{"formula": "amorphous In-Ga-Zn-O (In:Ga:Zn = 10:1:1)", "case": "In atom (bonded to 5 O; to 6 O without the defect; 2.58 Å from the defect) at interstitial H (charge +1; as a hydroxyl; nearest metals Ga at 2.4 Å, In at 2.6 Å, In at 2.8 Å, In at 2.9 Å and Zn at 3.2 Å)", "xc": "LAK on r²SCAN geometries", "remark": "such values missed their lab check, which had only other elements; a learned potential made the glass; includes a lasting rearrangement of the glass", "quadrupole coupling C_Q of ¹¹⁵In [MHz]": 297}
{"formula": "amorphous ternary oxide containing indium and gallium in a mole ratio of 1 to 1", "case": "In atom (bonded to 5 O and 1 H; to 6 O without the defect; 1.97 Å from the defect) at an O vacancy holding one H (charge -1; as H on metal; the missing O was bonded to 4 In; nearest metals In at 2.0 Å, In at 2.1 Å, In at 2.3 Å, In at 2.4 Å and In at 3.8 Å)", "xc": "HSE06 on r²SCAN geometries", "remark": "such values missed their lab check, which had only other elements; a learned potential made the glass; it may ionize in a larger cell; metals trap two of the electrons, and in HSE06 such forms are almost never as stable as charge +1", "quadrupole coupling C_Q of ¹¹⁵In [MHz]": -266}
{"formula": "amorphous In-Ga oxide (In:Ga = 2:1)", "case": "In atom (bonded to 5 O; 2.90 Å from the defect) at interstitial H (charge +1; as a hydroxyl; nearest metals In at 2.5 Å, In at 2.7 Å, Ga at 2.7 Å, In at 2.7 Å and In at 2.9 Å)", "xc": "r²SCAN", "remark": "such values missed their lab check, which had only other elements; a learned potential made the glass", "quadrupole coupling C_Q of ¹¹⁵In [MHz]": -271, "field-gradient asymmetry η": 0.75}
{"formula": "amorphous ternary oxide containing indium and zinc in a mole ratio of 5 to 1", "case": "In atom (with a share of the trapped electrons; neighbours O at 2.07, 2.26 and 2.28 Å; nearest metal In at 2.93 Å; 2.61 Å from the defect) at interstitial H (charge -1; as a hydroxyl; nearest metals In at 2.6 Å, In at 2.6 Å, In at 2.7 Å, Zn at 2.9 Å and In at 2.9 Å)", "xc": "HSE06 on r²SCAN geometries", "remark": "such values missed their lab check, which had only other elements; a learned potential made the glass; it may ionize in a larger cell; metals trap two of the electrons, and in HSE06 such forms are almost never as stable as charge +1; includes a lasting rearrangement of the glass", "quadrupole coupling C_Q of ¹¹⁵In [MHz]": -449, "field-gradient asymmetry η": 0.55}
{"formula": "amorphous In-Ga-Zn-O (In:Ga:Zn = 5:1:3)", "case": "In atom (bonded to 6 O; 2.88 Å from the defect) at an O vacancy holding two H (charge +2; as one H on metal and a hydroxyl; the missing O was bonded to 2 In and 2 Zn; nearest metals In at 1.9 Å, Zn at 2.1 Å, Zn at 2.2 Å, In at 2.6 Å and Zn at 3.7 Å)", "xc": "HSE06 on r²SCAN geometries", "remark": "such values missed their lab check, which had only other elements; a learned potential made the glass; the sign means little, as η is near 1", "quadrupole coupling C_Q of ¹¹⁵In [MHz]": -176}
{"formula": "amorphous ternary oxide containing indium and gallium in a mole ratio of 1 to 2", "case": "In atom (bonded to 6 O; 2.91 Å from the defect) at interstitial H (charge +1; as a hydroxyl; nearest metals Ga at 2.3 Å, Ga at 2.5 Å, Ga at 2.6 Å, In at 2.8 Å and In at 2.9 Å)", "xc": "LAK on r²SCAN geometries", "remark": "such values missed their lab check, which had only other elements; a learned potential made the glass", "quadrupole coupling C_Q of ¹¹⁵In [MHz]": 191}
{"formula": "amorphous ternary oxide containing indium and zinc in a mole ratio of 1 to 1", "case": "In atom (with a share of the trapped electrons; neighbours O at 2.18, 2.23, 2.25 and 2.60 Å; nearest metal In at 3.07 Å; 1.58 Å from the defect) at an O vacancy with one H 2.2 Å away (charge -1; as H on metal; the missing O was bonded to 2 In and 1 Zn; the metals nearest to the vacant site are In at 1.6 Å, In at 1.8 Å, Zn at 2.3 Å, In at 3.2 Å and In at 3.3 Å)", "xc": "r²SCAN", "remark": "such values missed their lab check, which had only other elements; a learned potential made the glass; the structure isn't a minimum in HSE06; it may ionize in a larger cell; metals trap two of the electrons, and in HSE06 such forms are almost never as stable as charge +1", "quadrupole coupling C_Q of ¹¹⁵In [MHz]": -252, "field-gradient asymmetry η": 0.58}
{"formula": "amorphous In-Ga-Zn oxide (In:Ga:Zn = 1:1:2)", "case": "In atom (bonded to 5 O; 2.69 Å from the defect) at interstitial H (charge +1; as a hydroxyl; nearest metals Ga at 2.5 Å, In at 2.6 Å, In at 2.7 Å, Ga at 2.9 Å and Zn at 3.0 Å)", "xc": "r²SCAN", "remark": "such values missed their lab check, which had only other elements; a learned potential made the glass", "quadrupole coupling C_Q of ¹¹⁵In [MHz]": -244, "field-gradient asymmetry η": 0.41}
{"formula": "amorphous ternary oxide containing indium and gallium in a mole ratio of 1 to 5", "case": "In atom (bonded to 6 O at 2.05 to 2.65 Å), pristine, quenched model 5", "xc": "r²SCAN", "remark": "such values missed their lab check, which had only other elements; a learned potential made the glass", "quadrupole coupling C_Q of ¹¹⁵In [MHz]": 395, "field-gradient asymmetry η": 0.20}
{"formula": "In2O3 in the amorphous state", "case": "In atom (bonded to 6 O; to 5 O without the defect; 3.13 Å from the defect) at two interstitial H from a split H2 (charge 0; as one H on metal and a hydroxyl; the metals nearest to either H are In at 1.9 Å, In at 2.1 Å, In at 2.6 Å, In at 2.6 Å and In at 3.1 Å)", "xc": "LAK on r²SCAN geometries", "remark": "such values missed their lab check, which had only other elements; a learned potential made the glass; includes a lasting rearrangement of the glass", "quadrupole coupling C_Q of ¹¹⁵In [MHz]": 252}
{"formula": "amorphous In-Ga-Zn oxide (In:Ga:Zn = 3:1:2)", "case": "In atom (bonded to 6 O; 2.76 Å from the defect) at interstitial H (charge -1; as H on metal; nearest metals In at 1.8 Å, Zn at 2.0 Å, Ga at 2.7 Å, In at 2.8 Å and Zn at 2.9 Å)", "xc": "r²SCAN", "remark": "such values missed their lab check, which had only other elements; a learned potential made the glass; usually not the lowest form at this charge; includes a lasting rearrangement of the glass", "quadrupole coupling C_Q of ¹¹⁵In [MHz]": 276, "field-gradient asymmetry η": 0.59}
{"formula": "amorphous In-Ga-Zn-O (In:Ga:Zn = 2:1:2)", "case": "In atom (bonded to 5 O; 3.65 Å from the defect) at an O vacancy (charge +2; the missing O was bonded to 2 In, 1 Ga and 1 Zn; nearest metals Ga at 1.6 Å, Zn at 2.1 Å, In at 2.6 Å, In at 2.8 Å and Zn at 3.4 Å)", "xc": "r²SCAN", "remark": "such values missed their lab check, which had only other elements; a learned potential made the glass", "quadrupole coupling C_Q of ¹¹⁵In [MHz]": -269, "field-gradient asymmetry η": 0.68}